Calculated properties

BaAl₂Si₃O₄N₄(110) [Cmc2₁], outermost layer Ba, subsurface N
functional: r2SCAN meta-GGA
filled surface states above valence top: 0.29 eV
empty surface states below conduction bottom: 0.69 eV
tensile surface stress averaged over directions: -0.7 N/m

ZrSnS₃(001) [Pnma], outermost layer S, subsurface Sn, from the bulk band edges
functional: HSE06 hybrid DFT
electron affinity: 4.4 eV

monoclinic gallia, complex of the gallium self-interstitial and sulfur at the oxygen position
functional: r2SCAN meta-GGA
remark: S_O–Ga_i(+3) may not be converged
binding energy (positive if they attract) (S_O(0) + Ga_i(+3) → S_O–Ga_i(+3)): 0.36 eV

Ag₂CdSnTe₃S(111̄) [Cm], outermost layer Ag, subsurface Te, from the bulk band edges
functional: HSE06 hybrid DFT
ionization energy: 5.8 eV

Sr₂GaNbO₆ [I4/m], nitrogen at the oxygen position, atomic position 4e: 0, 0, 0.25
functional: r2SCAN with HSE06 band edges
emission width at 300 K (electron capture at charge 0): 0.72 eV

yttrium orthoscandate [P6₃cm], nitrogen at the oxygen position, 4b site (1/3, 2/3, 0.25), under the growth conditions most favorable for the defect
functional: r2SCAN with HSE06 band edges
formation energy with Fermi level in mid gap: 1.41 eV

CeRu₄P₁₂(110) [Im3̄], outermost layer 2 P, subsurface Ru₂P₂, from the bulk band edges
functional: r2SCAN meta-GGA
electron affinity: 4.7 eV

calcium magnesium disilicate [C2/c], magnesium vacancy
functional: r2SCAN with HSE06 band edges
emission width at 300 K (electron capture at charge -1): 0.82 eV

TiGe₂O₆ [C2/c], germanium-on-titanium antisite, Δμ at the growth limit of lowest defect ΔHf
functional: r2SCAN with HSE06 band edges
remark: further charges may be stable
formation energy with Fermi level at valence band top (charge +2): -0.44 eV
formation energy with Fermi level at valence band top (charge +1): -0.56 eV
formation energy with Fermi level at valence band top (charge 0): 0.44 eV

AuTaTe5 [Cmcm], (021) surface, ending in Te over Te, Ta and Te
functional: r2SCAN+rVV10
work function: 5.0 eV

BaP₃ [C2/m], nitrogen at the phosphorus position, 8j, frac. coords. 0.08 0.27 0.71
functional: r2SCAN+rVV10 with HSE06 band edges
unpaired electrons (charge +1): 1
unpaired electrons (charge 0): 0.00

ZrSiO4 [I41/amd], N on O's site next to P on Si's site
functional: PBE0
binding energy (positive if they attract) (N_O(+1) + P_Si(+1) → N_O–P_Si(+2)): -0.19 eV
binding energy (positive if they attract) (N_O(0) + P_Si(+1) → N_O–P_Si(+1)): 0.21 eV
binding energy (positive if they attract) (N_O(-1) + P_Si(+1) → N_O–P_Si(0)): 1.01 eV
binding energy (positive if they attract) (N_O(-1) + P_Si(-1) → N_O–P_Si(-2)): 0.19 eV

Pb₂HgO₂Br₂ [C2/m]
functional: r2SCAN+rVV10
nearest neighbours (Hg–O): 2.05 Å
nearest neighbours (Pb–O): 2.36 Å
nearest neighbours (Hg–Br): 3.14 Å

magnesium diselenite [Pbcn], lithium interstitial defect
functional: r2SCAN with HSE06 band edges
remark: further charges may be stable
zero phonon line (hole capture at charge 0): 2.86 eV
relaxation energy (hole capture at charge 0): 1.67 eV
mean phonon energy (hole capture at charge 0): 45 meV
lower bound on the Huang Rhys factor (hole capture at charge 0): 36.8
classical barrier to nonradiative capture (hole capture at charge 0): 0.21 eV
emission peak if radiative (hole capture at charge 0): 1.19 eV

rutile titanium(IV) oxide, platinum at the titanium position
functional: DD-RSH-CAM
emission width at 300 K (electron capture at charge +1): 0.69 eV

Sc(TeO3)F [Pnna], Zr on Sc's site, site 4c at 0.25 0 0.18
functional: r2SCAN with HSE06 band edges
zero phonon line (hole capture at charge 0): 3.27 eV
relaxation energy (hole capture at charge 0): 2.07 eV
mean phonon energy (hole capture at charge 0): 43 meV
lower bound on the Huang Rhys factor (hole capture at charge 0): 48.3
classical barrier to nonradiative capture (hole capture at charge 0): 0.17 eV
emission peak if radiative (hole capture at charge 0): 1.20 eV